Calculated properties

CsCl-type AgZn, (110) face, top layer AgZn, then AgZn / r2SCAN / outward relaxation of surface Ag atoms relative to the slab center: 0.02 Å / outward relaxation of surface Zn atoms relative to the slab center: 0.03 Å